Calculated properties

Al at the Σ9 (114)[1-10] symmetric tilt grain boundary in fcc Ir (substituting for Ir 3.0 Å from the boundary plane, one solute atom per 1.25 nm²) was studied in r2SCAN (remark: this method missed its lab check), where its segregation energy from a substitutional site in bulk Ir (negative if bound) equals -0.22 eV.
The reaction Si-F + H2O → Si-OH + HF of one molecule with one Si-F bond in fluorinated silica glass (SiOF) at 7 at.% F (simulated as Si36F8O68) (at one 1.58 Å bond picked for a low product, with the attacked Si bonded to 1 F and 3 O, and the leaving F to 1 Si, at the transition state) was studied in r2SCAN+rVV10 (remark: the glass is a bond-switching model), where its imaginary wavenumber with the rest of the glass held still equals 531 cm-1, its distance from the attacked Si to the leaving F equals 2.01 Å, its distance from the attacked Si to the molecule's O equals 1.76 Å, its distance from the molecule's O to the transferred H equals 1.15 Å and its distance from the leaving F to the transferred H equals 1.22 Å.
The reaction HfCl4 → HfCl3* + Cl* at a full inhibitor layer of bis(dimethylamino)dimethylsilane (bound by SiMe2(NMe2)2 + H* → SiC4H12N* + C2H7N; 1.7 per nm²) on amorphous HfO2 with 6.7 OH per nm² (1.19 nm² cell, gas at 10 Pa) was studied in transition-state theory on rev-vdW-DF2//r2SCAN+rVV10 (remark: not checked against measurements; includes a rearrangement of the surface; one patch of a glass that a learned potential made; with estimated vibrations), where its log10 of the rate constant of the reaction from the adsorbed state in s⁻¹ (250 °C) equals 1.6.
the monoanion [TeF6(OH)]⁻ in water solution (pent. bipyramidal, mult. = 1) was studied in B3LYP-D4/C-PCM with no outer waters, where its O-H bond length of the most positive H equals 0.979 Å, its zero-point energy equals 67.8 kJ/mol and its coordination number of Te equals 7.
The band of the rock of CH2 bonded to C and Si (mixed with the antisymmetric Si-O stretch of O bonded to C and Si; the higher in wavenumber of 2 such; one mode per cell) at the reacting site after the step O-H* + Si(nPr)(OMe)3 → O-Si(nPr)(OMe)2* + MeOH on α-cristobalite SiO2(101) with a single-silanol density of 4.9 nm⁻² (cell covering 1.6 square nanometres) was studied in PBEsol (remark: not checked against measurements; the product may have lower forms), where its infrared intensity (per cell, field normal to the surface) equals 0.1 km/mol.
Within scalar-relativistic Hartree-Fock, an isolated pair of neutral N and Zr atoms (lowest electronic state found, relative to the separate atoms) (remark: not checked against measurements) is found to have an interaction energy (1 Å apart) of 37.89 eV, an interaction energy (1.1 Å apart) of 20.37 eV, an interaction energy (1.2 Å apart) of 10.17 eV, an interaction energy (1.3 Å apart) of 4.247 eV, an interaction energy (1.4 Å apart) of 0.900 eV and an interaction energy (1.5 Å apart) of -0.815 eV.
Within LAK on r2SCAN geometries, an H atom (neighbours Ga at 1.60 Å (which has 3 O); nearest O at 2.80 and 2.90 Å) at an O vacancy holding one H (charge +1; as H on metal; the missing O was bonded to 2 In and 1 Ga; nearest metals Ga at 1.8 Å, In at 2.3 Å, In at 2.4 Å, Ga at 3.3 Å and In at 3.4 Å) in amorphous InGaZnO4 of low density (5.24 g/cm³) (remark: such values missed their lab check, which had only other elements; a learned potential made the glass) is found to have a quadrupole coupling C_Q of ²H of 0.072 MHz and a field-gradient asymmetry η of 0.03.
Al(C2H5)3 adsorbed on Al-terminated θ-CuAl2(001) was studied in r2SCAN+rVV10//rev-vdW-DF2 (remark: the same calculation in rev-vdW-DF2 missed its lab check on binding energies), where its harmonic free energy of adsorption at 10 Pa (200 °C) equals 0.04 eV, its harmonic free energy of adsorption at 10 Pa (300 °C) equals 0.32 eV and its harmonic free energy of adsorption at 10 Pa (400 °C) equals 0.60 eV.
the elementary step SiH2CH2CHCH2* → CH2CHCH2* + SiH2* on Si-terminated IrSi(011) (b < a < c setting) was studied in rev-vdW-DF2, where its C-Si distance in the transition state (breaking bond) equals 2.24 Å, its magnitude of the transition state's imaginary frequency (rigid slab) equals 130 cm-1, its net Bader charge on the adsorbate in the transition state equals 0.22 e and its zero-point correction to the forward barrier equals -0.01 eV.
Within r2SCAN+rVV10, the reaction O-H* + MoO2Cl2 → O-MoO2Cl* + HCl at a full inhibitor layer of butyltrihydroxysilane (bound by Si(nBu)(OH)3 + OH* → SiC4H11O3* + H2O; 3.6 per nm²), less one molecule per cell, on amorphous Al2O3 with 7.2 OH per 100 Å² of surface (cell footprint 1.11 nm²) (remark: not checked against measurements; one patch of a glass that a learned potential made; the separated products may be too high; the slab has a lower form) is found to have a reaction energy (from the separated reactants to the separated products) of -0.44 eV.
the insertion reaction GeCl4 + SiF2 → GeCl3SiClF2 in the gas phase was studied in PBE0-D3(BJ)//ωB97X-D3(BJ) (remark: the same calculation in ωB97M-V missed its lab check on activation energies), where its activation enthalpy at 298 K (from separated reactants, singlet path) equals 32.1 kJ/mol.
Within PBEsol, Pt5Bi8I3 (C2/m) (r2SCAN-relaxed structure, b < c < a) (remark: without dispersion, so weakly bound layers or chains may lie too far apart) is found to have a mean Fermi velocity of 4.73 ×10⁵ m/s.